Computed values

Calculations on an O atom (neighbours Ga at 1.83 Å (which has 4 O), Zn at 1.98 Å (4 O), In at 2.16 Å (5 O), Zn at 2.49 Å (5 O)) in InGaZnO4 (amorphous, low density, 5.53 g/cm³) (defect-free, quenched sample 6, 1 eV broadening, energy scale calibrated to ZnO's measured peak) with r²SCAN with half a core hole (remark: such values missed their lab check; a learned potential made the glass) yield an oxygen K-edge photoabsorption onset (defined by σ reaching 0.25 Mb) of 532.08 eV, a spectral centroid E_c of the oxygen K-edge absorption in the range 528 to 548 eV of 538.77 eV, a X-ray absorption peak energy E_p (O K edge, 1st of 2 peaks) of 535.4 eV and an energy of the 2nd of 2 maxima in the oxygen K-edge X-ray absorption spectrum of 537.7 eV.

With LAK with a full core hole on r²SCAN geometries, we obtain for an O atom (neighbours Ga at 1.83 Å (which has 4 O), Ga at 1.87 Å (4 O), Ga at 1.89 Å (4 O)) in In-Ga-O in the amorphous phase (In:Ga at. ratio 1:5) (defect-free, quenched sample 4, 1 eV broadening, energy scale calibrated to ZnO's measured peak) (remark: such values missed their lab check; a learned potential made the glass) an oxygen K-edge photoabsorption onset (defined by σ reaching 0.25 Mb) of 533.11 eV, a spectral centroid E_c of the oxygen K-edge absorption in the range 528 to 548 eV of 538.99 eV, a X-ray absorption peak energy E_p (O K edge, 1st of 4 peaks) of 535.2 eV, an energy of the 2nd of 4 maxima in the oxygen K-edge X-ray absorption spectrum of 538.6 eV, an oxygen K-edge NEXAFS peak position (3rd peak out of 4) of 543.6 eV and an O K-edge NEXAFS peak position (4th of 4) of 545.8 eV.

Calculations on an O atom (of a hydroxyl; neighbours Zn at 2.03 Å (which has 5 O), Zn at 2.05 Å (4 O), In at 2.26 Å (6 O); H at 0.969 Å; 0.97 Å from the defect) at interstitial H (charge +1; as a hydroxyl; nearest metals Zn at 2.4 Å, Zn at 2.4 Å, Zn at 2.5 Å, Zn at 2.6 Å and In at 2.8 Å) in In-Zn-O in the amorphous phase (In:Zn at. ratio 1:2) (1 eV broadening, energy scale calibrated to ZnO's measured peak) with r²SCAN with a full core hole (remark: such values missed their lab check; a learned potential made the glass) yield an oxygen K-edge photoabsorption onset (defined by σ reaching 0.25 Mb) of 533.22 eV, a spectral centroid E_c of the oxygen K-edge absorption in the range 528 to 548 eV of 539.26 eV, a X-ray absorption peak energy E_p (O K edge, 1st of 3 peaks) of 535.3 eV, an energy of the 2nd of 3 maxima in the oxygen K-edge X-ray absorption spectrum of 537.0 eV and an oxygen K-edge NEXAFS peak position (3rd peak out of 3) of 538.9 eV.

With LAK with a full core hole on r²SCAN geometries, we obtain for an O atom (neighbours Zn at 1.90 Å (which has 4 O), In at 2.08 Å (5 O), In at 2.15 Å (6 O), In at 2.28 Å (6 O)) in In-Ga-Zn oxide (amorphous, 2:1:3 metal atomic ratio) (defect-free, quenched sample 3, 1 eV broadening, energy scale calibrated to ZnO's measured peak) (remark: such values missed their lab check; a learned potential made the glass) an oxygen K-edge photoabsorption onset (defined by σ reaching 0.25 Mb) of 531.71 eV, a spectral centroid E_c of the oxygen K-edge absorption in the range 528 to 548 eV of 538.72 eV, a X-ray absorption peak energy E_p (O K edge, 1st of 5 peaks) of 533.5 eV, an energy of the 2nd of 5 maxima in the oxygen K-edge X-ray absorption spectrum of 535.7 eV, an oxygen K-edge NEXAFS peak position (3rd peak out of 5) of 539.1 eV and an O K-edge NEXAFS peak position (4th of 5) of 542.8 eV.

Calculations on an O atom (neighbours Zn at 2.05 Å (which has 5 O), In at 2.13 Å (6 O), In at 2.15 Å (6 O), In at 2.17 Å (6 O)) in In-Zn-O in the amorphous phase (In:Zn at. ratio 2:1) (defect-free, quenched sample 3, 1 eV broadening, energy scale calibrated to ZnO's measured peak) with LAK with a full core hole on r²SCAN geometries (remark: such values missed their lab check; a learned potential made the glass) yield an oxygen K-edge photoabsorption onset (defined by σ reaching 0.25 Mb) of 531.64 eV, a spectral centroid E_c of the oxygen K-edge absorption in the range 528 to 548 eV of 538.33 eV, a X-ray absorption peak energy E_p (O K edge, 1st of 2 peaks) of 533.1 eV and an energy of the 2nd of 2 maxima in the oxygen K-edge X-ray absorption spectrum of 540.0 eV.

With r²SCAN with half a core hole, we obtain for an O atom (neighbours Ga at 1.88 Å (which has 4 O), Ga at 1.94 Å (4 O), Zn at 2.11 Å (4 O), Zn at 2.12 Å (4 O)) in Ga-Zn-O in the amorphous phase (Ga:Zn at. ratio 1:1) (defect-free, quenched sample 4, 1 eV broadening, energy scale calibrated to ZnO's measured peak) (remark: such values missed their lab check; a learned potential made the glass) an oxygen K-edge photoabsorption onset (defined by σ reaching 0.25 Mb) of 532.88 eV, a spectral centroid E_c of the oxygen K-edge absorption in the range 528 to 548 eV of 538.94 eV and an O K-edge absorption peak energy (single peak) of 535.9 eV.